Computed values

InAl₂Y₆Mg₃ (Immm, No. 71) / AM05 (remark: doubtful: it includes the strain energy of another functional's geometry) / excess enthalpy over a mechanical mixture of Fm3̄m MgY₂Al and Fm3̄m MgY₂In: -1.099 meV per atom